Crystal	Case	Theory	Remark	O K-edge absorption threshold (taken at a cross-section of 0.25 Mb) [eV]	O K-edge XAS centroid (528–548 eV) [eV]	Oxygen K-shell absorption peak energy Ep (only peak) [eV]
amorphous InGaZnO4	O atom (of a hydroxyl; neighbours Ga at 1.90 Å (which has 4 O), In at 2.17 Å (5 O); H at 0.981 Å; 0.98 Å from the defect) at interstitial H (charge +1; as a hydroxyl; nearest metals Ga at 2.5 Å, Ga at 2.6 Å, In at 2.6 Å, Ga at 2.9 Å and Zn at 3.1 Å), broadening = 1 eV, energy calibrated to expt. ZnO peak	r2SCAN with a full core hole	such values missed their lab check; a learned potential made the glass	533.88	539.26	537.1